DFT results

[r2SCAN meta-GGA] Cu9ZnGa2 (space group P4/mmm), neutral Zn antisite on the Ga site (ZnGa), 48-atom cell: density of states within about 0.4 eV of the Fermi level = 0.279 states/eV per atom